First-principles data

crystal & theory & spin moment of Co [μB] & observed \\
\hline
spinel tricobalt tetroxide & revTPSS & 2.23 & ordered moment = 3.25 μB (for Co, 4.2 K, Co2+ site) \\